Calculations on MgBe2P2 [P-3m1] with r2SCAN meta-GGA yield an ε(0) of 16.4. With DFT-LDA, we obtain for In2Al2N3P [Pmm2] (+0.75% biaxial strain in the (001) plane) a computed electronic band gap of 0.00 eV. With DFT (PBEsol), we obtain for HgZnS2 [P4/mmm] a formation energy of -0.23 eV atom⁻¹. With PBE+U, we obtain for NaFeZn3F9 [P-6c2] a net spin moment of 0.29 μB per atom. With MACE-MPA-0 (machine-learned potential), we obtain for SnC7 [P-43m] (remark: without LO-TO splitting) a top zone-centre optical mode of 1023 1/cm. Calculations on HfWV2O8 [Cmmm] (spins alternating (110) planes) with DFT (PBE) yield a net spin moment of 0.00 μB per atom. Calculations on HgZn3S4 [P3m1] (-0.75% biaxial strain in the (0001) plane) with DFT (PBE) yield a m_e* of 0.13 m₀. Calculations on YCuNi4 [Cmmm] with DFT (PBEsol) yield a density of 8.093 g/cm³, a ⟨d_NN⟩ of 2.453 angstrom, a cell parameter a of 4.784 angstrom, a lattice parameter b of 8.449 angstrom, a c of 3.931 angstrom and an average of the 8 shortest interatomic distances from the Cu site of 2.444 angstrom. Calculations on BaNaZn2Ge2 [P-6m2] with MACE-MPA-0 (machine-learned potential) (remark: doubtful: it relaxed to a cell whose proportions differ from the given one's by over 8%) yield a Hill-averaged shear modulus G_H of 21.50 GPa, an isotropic Young's modulus in the Voigt–Reuss–Hill (VRH) scheme of 53.76 GPa, an elastic constant C11 of 71.58 GPa, an elastic constant C12 of 17.95 GPa, an elastic constant C13 of 25.75 GPa and an elastic constant C33 of 45.05 GPa. With vdW-DF, we obtain for HfTaC2 [P-4m2] (-2% biaxial strain in the (100) plane) a N(E) within ~0.2 eV of E_F of 0.346 states/eV per atom, an average Fermi velocity of 5.764 10⁵ m/s, a total energy per atom referenced to zero strain of 11.07 meV atom⁻¹ and a ⟨σ_∥⟩ (tension positive) of -5.644 GPa. Calculations on GeSi2N4 [P2_1/m] (-1.6% uniaxial strain along [010]) with HSE06@PBE yield a computed lowest direct bandgap of 5.408 eV. Calculations on BaSrHfSnO6 [Pmmm] (+1.6% uniaxial strain along [010], other dimensions held) with r²SCAN+SOC (remark: doubtful) yield an orientationally averaged effective hole mass (harmonic average) of 1.225 m₀.